Task: estimate the r²SCAN+rVV10 result for a top In atom (originally bonded to 6 F) carrying 3 OiPr (the surface has 3 F fewer) on InF$_{3}$(01$\bar{1}$2) (surface area of 1.17 nm² per cell) (remark: a state may be metastable).
Answer: Bader charge on In 2.12 e, total net charge on the ligands (Bader) -1.79 e, outward relaxation of the In atom 0.31 Å, shortest bond length between the In atom and the surface 2.09 Å and no. of In-surface bonds left 3

Q: What does r²SCAN+rVV10 give for the band of the Hf-Cl stretch of Cl bonded to Hf (one mode per cell) at the reacting site after the step Zn-O-H* + HfCl4 → Zn-O-HfCl3* + HCl (earlier: ZnMe2 binds at O-H and loses Me as CH4, then H2O replaces the grafted group's Me with OH, releasing CH4) on α-cristobalite SiO$_{2}$(101) surface with 4.9 single silanol groups per nm² (in-plane cell area of 1.6 nm²) (remark: the product may have lower forms)?
A: The average length of the stretching bonds is 2.362 Å and the Cartesian spring constant between the bonded atoms along the internuclear axis is 13.0 eV/Å².

Task: estimate the ωB97X-D3(BJ) result for gaseous Ga((CH3)3CNH)(CH3)2.
Answer: total dipole moment 0.28 D

Task: estimate the HSE06 result for a Ga dangling bond (backed by three N) with added SH near the interface of Al2O3 on Al0.25Ga0.75N(0001) (d = 0.8 Å into Al$_{0.25}$Ga$_{0.75}$N, interface 1: Ga-polar Al$_{0.25}$Ga$_{0.75}$N(0001)/Al$_{2}$O$_{3}$) (remark: one site in one model; shallow levels aren't counted; a lower structure may be missing; the passivant also bonds to other atoms; the passivant doesn't stay bonded at the defect; the defect moves or rebonds away from this site; a nearby site is lower; a lower state of another sort isn't counted; its depth differs with its charge).
Answer: energetically favoured charge state with E$_{F}$ at the top of the Al$_{0.25}$Ga$_{0.75}$N valence band 2 e and stable charge state at the CBM of Al$_{0.25}$Ga$_{0.75}$N 0.00 e

Q: What does r²SCAN+rVV10 give for a single Al adatom on Cu(111) with both in-plane lattice constants reduced by 3% (remark: this method missed its lab check on metal adatoms)?
A: The E$_{ad}$, free-atom reference (negative for exothermic adsorption) is -3.178 eV.

Q: What does r²SCAN give for an O atom (bonded to 2 In and 2 Ga; 2.71 Å from the defect) at an O vacancy (charge 0; the missing O was bonded to 2 In, 1 Ga and 1 Zn; nearest metals Zn at 1.5 Å, Ga at 1.7 Å, In at 2.2 Å, In at 2.7 Å and In at 3.2 Å) in amorphous In-Ga-Zn oxide (In:Ga:Zn = 3:2:1) (remark: not checked against measurements; a learned potential made the glass; with the core hole its sign may differ)?
A: The O 1s XPS binding energy shift (initial-state approximation) referenced to the mean of all O sites in the defect-free film is 0.38 eV and the initial-state O 1s core-level binding energy shift relative to the same atom in the defect-free structure is -0.01 eV.

Task: estimate the transition-state theory on RPBE//r²SCAN+rVV10 result for the reaction W(CO)5* → W(CO)4* + CO* (further dissociation; following W(CO)6 → W(CO)5* + CO*; the grafted W is bonded to three Al of the surface) on clean aluminum (111) surface (A = 1.10 nm² per surface cell) (remark: not checked against measurements).
Answer: log10 k (k in s⁻¹) at 100 °C 4.1, log10 k (k in s⁻¹) at 200 °C 6.0, log10 k (k in s⁻¹) at 300 °C 7.2 and log10 k (k in s⁻¹) at 400 °C 8.1

Q: What does r²SCAN on PBEsol geometries give for substitutional Os on the Au site at the 1/2⟨110⟩ 60° dislocation in Au (gold) [Fm$\bar{3}$m] (b = 1/2⟨110⟩, ξ ∥ ⟨110⟩, (111) glide plane, defect repeated periodically every 8.7 Å along the line) (remark: this method missed its lab check in other metals)?
A: The E$_{b}$ to the dislocation, positive if attractive is 0.07 eV.

Q: What does r²SCAN give for an O atom (bonded to 1 In and 2 Ga; 2.84 Å from the defect) at an O vacancy with one H 2.1 Å away (charge -1; as H on metal; the missing O was bonded to 1 Ga and 3 Zn; the metals nearest to the vacant site are Ga at 1.5 Å, Zn at 1.7 Å, Zn at 1.8 Å, Zn at 2.0 Å and Zn at 3.3 Å) in amorphous 1:1:2 indium-gallium-zinc oxide (remark: not checked against measurements; a learned potential made the glass; it may ionize in a larger cell; metals trap two of the electrons, and in HSE06 such forms are almost never as stable as charge +1; without the cell's charged background, about 0.2 eV higher per unit of positive charge; with the core hole its sign may differ)?
A: The O 1s XPS binding energy shift (initial-state approximation) referenced to the mean of all O sites in the defect-free film is -0.07 eV and the initial-state O 1s core-level binding energy shift relative to the same atom in the defect-free structure is -0.32 eV.

Task: estimate the PW6B95-D3(BJ)//ωB97X-D3(BJ) result for an intermediate complex in the ligand exchange TaBr$_{5}$ + TiCl$_{4}$ → TaBr$_{4}$Cl + TiBrCl$_{3}$ in the gas phase (spin singlet, original and newly formed bonds coexisting) (remark: not checked against measurements).
Answer: ΔH_298 with respect to the isolated reactants -50.9 kJ mol⁻¹

Task: estimate the RPBE//rev-vdW-DF2 result for the dissociation of adsorbed Al(CH$_{3}$)$_{3}$ into adsorbed Al(CH$_{3}$)$_{2}$ and CH$_{3}$ on the Al-terminated Ni$_{2}$Al$_{3}$(10$\bar{1}$1) surface (remark: the saddle has no imaginary mode on a rigid slab; the top lies below the separated reactants or products).
Answer: E$_{a}$ from the adsorbed reactant -0.01 eV and transition-state energy relative to the gas-phase reactant -0.39 eV

Q: What does rev-vdW-DF2 give for SiH$_{3}$SiH$_{2}$SiH$_{2}$ adsorbed on the silicon-terminated (112) face of tetragonal WSi$_{2}$ already covered with 8.0 chlorine atoms per square nanometer (in-plane cell area 1.24 nm²) (remark: the surface itself rearranges; the layer rearranges into a lower form than its reference; the layer has a lower arrangement that the search missed; may include a further rebuilding of the surface)?
A: The q$_{Bader}$(ads) is 0.26 e, the change in surface work function after adsorption is -0.08 eV and the highest unscaled harmonic adsorbate frequency ω$_{max}$ is 2177 cm⁻¹.

Q: What does HISS give for near-interfacial In_i defect in an a-Al$_{2}$O$_{3}$/a-InGaZn$_{4}$O$_{7}$ stack (1.6 Å inward from interface 2 in amorphous InGaZn$_{4}$O$_{7}$, bonded to 5 O at q = +3 and to 4 O + 1 Zn at q = +1) (remark: one site in one model; a metastable level in HSE06; the glass itself may hold the carrier; includes a wider rearrangement of the stack; the defect moves or rebonds away from this site; not converged with the cell's size; its depth differs with its charge; the same calculation in HSE06 missed its lab check)?
A: The (+3/+2) charge transition level above the VBM of amorphous InGaZn$_{4}$O$_{7}$ is 3.33 eV.

Task: estimate the PBEsol (partly with r²SCAN force constants) + T-matrix result for the point defect $\mathrm{In_{Si}}$ in 4H-carborundum (4H host, defect with net charge -1 on the hexagonal silicon lattice site) (remark: not checked against measurements; the defect's scattering is probably a little low; a charged defect's resonance can depend on the cell's size; from a small supercell, whose images affect the defect strongly).
Answer: lowest resonance frequency in phonon scattering from the phase shifts, including broad resonances 4.3 THz

Task: estimate the r²SCAN+rVV10 result for the reaction N (adatom) + As (top layer) → N (top layer) + As (adatom) (incorporation of an adatom) on clean AlAs(110) surface (A = 1.36 nm² per surface cell) (remark: not checked against measurements; includes a rearrangement of the surface).
Answer: incorporation energy, with negative values meaning that incorporation is favored -1.48 eV

Task: estimate the r²SCAN result for an O atom (bonded to 3 Ga; 2.89 Å from the defect) at an O vacancy (charge +2; the missing O was bonded to 3 Ga; nearest metals Ga at 2.4 Å, Ga at 2.8 Å, Ga at 2.9 Å, Ga at 3.2 Å and Ga at 3.3 Å) in amorphous In-Ga-Zn oxide (In:Ga:Zn = 1:4:1) (remark: such values missed their lab check; a learned potential made the glass; includes a lasting rearrangement of the glass).
Answer: ¹⁷O quadrupolar coupling constant C_Q 4.91 MHz and asymmetry parameter of the nuclear quadrupole interaction 0.31

Q: What does r²SCAN-D4//ωB97X-D3(BJ) give for the product complex of the gas-phase protolysis Rh(EtCp)(chd) + HCl → Rh(chd)Cl + EtCpH (singlet; EtCpH: 1-ethylcyclopentadiene, chd: 1,3-cyclohexadiene) (remark: not checked against measurements)?
A: The ΔH_298 with respect to the isolated reactants is -32.0 kJ mol⁻¹.

Q: What does r²SCAN-D4/SMD//B3LYP-D4 give for the attack of two HF molecules in water that cleaves the Mo–O bond of MoO$_{2}$(OH)-OMoO$_{2}$OH (a molecular model of MoO$_{3}$) (3 more waters included explicitly, 1 mol dm⁻³ etchant with its components already associated, metal first takes up the new ligand) (remark: this method missed its lab check; includes the metal's uptake of water; the metal may hold too few waters; forms with a further bridge, which can be much lower, were left out)?
A: The ΔG of the product complex vs. separated reactants (25 °C) is -16.6 kJ mol⁻¹.

Task: estimate the rev-vdW-DF2 result for *HCOOH → *CHOH + *O on CH$_{2}$CHCH$_{2}$*-precovered Ir(111), 2.9 CH$_{2}$CHCH$_{2}$* nm⁻² (in-plane cell area 1.03 nm²) (remark: not checked against measurements).
Answer: reaction energy E$_{rxn}$, non-interacting separate adsorbates 0.21 eV

Task: estimate the RPBE//r²SCAN+rVV10 result for the reaction O(g) → O(surface) on Ag(111) slab, initially bare, with O surface coverage of 4.6 atoms per square nanometre (surface area of 0.86 nm² per cell) (remark: r2SCAN+rVV10 missed its lab check; a rebuilt layer, which a real surface needn't reach).
Answer: cumulative average reaction energy up to this coverage, starting from zero -2.97 eV

Task: estimate the scalar-relativistic ωB97M-V result for a pair of neutral Lu and Re atoms in vacuum (lowest state found, head-on (180° c.m. scattering), c.m. energies) (remark: not checked against measurements).
Answer: distance of closest approach at 300 eV 0.971 Å, distance of closest approach at 1000 eV 0.751 Å and distance of closest approach at 3000 eV 0.574 Å

Q: What does rev-vdW-DF2 give for the reaction SiBr2N(CH3)2* → SiBrN(CH3)2* + Br* on Si-terminated HfSi(210) (axes b < c < a) (remark: not checked against measurements; a bond is so stretched that an adsorbate may be little more than its pieces)?
A: The reaction energy E$_{rxn}$, non-interacting separate adsorbates is -0.81 eV.

Task: estimate the r²SCAN on HSE06 geometries result for a $\mathrm{Zn_{Ga}}$-$\mathrm{Mg_{Ga}}$ pair in monoclinic gallia (charge -1, spin 1/2, on the Ga site with 4 O at a mean 1.84 Å and the Ga site with 6 O at a mean 2.00 Å, about C1 symmetry, nucleus: Ga with 4 O at 1.83 to 1.87 Å, 3.36 Å from the atom with the most spin).
Answer: e²qQ/h for ⁶⁹Ga -17.5 MHz and Voronoi spin population of the atom -0.002 electrons

Q: What does LC-ωPBE-D3(BJ)/SMD//B3LYP-D4 give for Si-N bond cleavage in Si(NHSiH$_{3}$)$_{2}$(OH)-NHSiH$_{3}$ (silicon nitride cluster model) by HO$_{2}$⁻ in water, O-O bond of HO$_{2}$⁻ retained (3 added explicit waters, c(etchant) = 1 mol/L, along the associative path) (remark: this method missed its lab check; ωB97M-V's Si-N barriers are far below those from measured etch rates)?
A: The Gibbs energy of activation at 25 °C taken as the largest increase from the reactants or any preceding minimum is 55.5 kJ mol⁻¹ and the decadic logarithm of the Eyring–Polanyi rate per bond in s⁻¹ at 25 °C with etchant at 1 mol dm⁻³ is 3.1.

Q: What does r²SCAN give for a $\mathrm{S_{Ge}}$-$\mathrm{Ga_{Ge}}$ pair in Ge (germanium) (at the measured lattice, charge +1, atom: Ga with 3 Ge at 2.42 Å and 1 S at 2.60 Å, part of the defect)?
A: The Ga Bader charge q (ground state) is 0.47 e.

Task: estimate the DD-PBE0 on HSE06 geometries result for a $\mathrm{Mo_{In}}$-$\mathrm{Ga_{In}}$ pair in bixbyite indium sesquioxide (charge +1, spin 1, on the In site with 6 O at a mean 2.18 Å and the In site with 6 O at a mean 2.19 Å, about C1 symmetry, nucleus: In with 6 O at 2.13 to 2.26 Å, 3.38 Å from the atom with the most spin) (remark: the isotropic part lacks core polarization).
Answer: Fermi contact hyperfine parameter a of ¹¹⁵In 111 MHz and anisotropic ¹¹⁵In hyperfine interaction constant b (A∥ = a + 2b) 2.22 MHz

Q: What does rev-vdW-DF2//r²SCAN+rVV10 give for methanol adsorbed on clean GaSb(110) (molecularly adsorbed at 0.63 per nm²) (remark: the same calculation in r2SCAN+rVV10 missed its lab check)?
A: The adsorption energy, defined as E(adsorbate/surface) − E(surface) − E(free adsorbate) is -0.74 eV.

Q: What does HISS give for the O interstitial at the SiO$_{2}$/Si$_{0.75}$Ge$_{0.25}$(001) interface (Si$_{0.75}$Ge$_{0.25}$ strained to Si) (1.8 Å into the Si$_{0.75}$Ge$_{0.25}$ from interface 1, 2 Si neighbours at charge 0, 2 Si at charge -2) (remark: one site in one model; its rebonding leaves an atom further out short of a bond; the defect moves or rebonds away from this site; its depth differs with its charge; the same calculation in HSE06 missed its lab check)?
A: The effective U for charge state -1 is -2.81 eV.

Task: estimate the r²SCAN+rVV10 result for the reaction Si-C + HCl → Si-Cl + H-C of one molecule with one Si-C bond in amorphous Si$_{42}$C$_{10}$O$_{64}$ cell representing H-free SiOC with 9 at.% C (at one 1.88 Å bond picked for a low transition state, with the attacked Si bonded to 2 O and 2 C, and the leaving C to 4 Si at angles of 87°, 109° and 139° to the bond, in the product) (remark: the glass is a bond-switching model).
Answer: Bader charge on Si at the site of attack 2.98 e, Bader charge on the leaving C atom -2.16 e, Bader charge on the Cl atom of the molecule -0.72 e and Bader charge of the transferred hydrogen 0.03 e

Task: estimate the r²SCAN ΔSCF result for a $\mathrm{O_{As}}$-$\mathrm{Ga_{As}}$ pair in GaAs (gallium(III) arsenide) (charge +1, atom: As with 4 Ga at 2.48 to 2.58 Å, 3.6 Å from the defect) (remark: such values missed their lab check; the ground state's spin is unsure; one k-point can split like atoms by about 0.3 eV).
Answer: E$_{B}$(As 3d) − E$_{B}$(As 3d, perfect crystal) 0.29 eV, initial-state term of ΔE$_{B}$(As 3d) (defective minus perfect crystal) 0.50 eV and ΔE$_{B}$(As 3d) due to final-state effects (vs. the pristine host) -0.21 eV

Task: estimate the ωB97M-V/SMD//B3LYP-D4 result for H2O cleavage of the Si–O bond of Si(OH)$_{2}$–O within the ring Si(OH)$_{2}$O(SiH$_{2}$O), a strained SiO$_{2}$ model cluster, with NH$_{3}$ assistance in aqueous solution (3 added explicit waters, c(etchant) = 1 mol/L, along the associative path) (remark: this method missed its lab check).
Answer: electronic energy change on forming the reactant complex from the isolated reactants -67.6 kJ mol⁻¹, E$_{elec}$ rel. to isolated reactants (TS1, Si-O formation/H transfer) -40.3 kJ mol⁻¹, relative electronic energy of the adduct intermediate (separated reactants set to zero) -100.0 kJ mol⁻¹, ΔE$_{elec}$ of the Si–O bond-breaking transition state TS2 vs. separated reactants -92.6 kJ mol⁻¹ and product complex (PC) electronic energy relative to infinitely separated reactants -155.0 kJ mol⁻¹

Task: estimate the r²SCAN+rVV10 result for RuCp2 adsorbed on fluorinated α-Al2O3(0001), with 5.1 terminal F and 5.1 bridging F per nm² (molecularly adsorbed at 0.73 per nm²) (remark: a bond of the surface opens).
Answer: shortest Ru_ads–Al_surf bond distance 2.55 Å, largest adsorption-induced change in Ru-C bond length 0.038 Å and largest-magnitude change in C-C bond length on adsorption (signed) 0.019 Å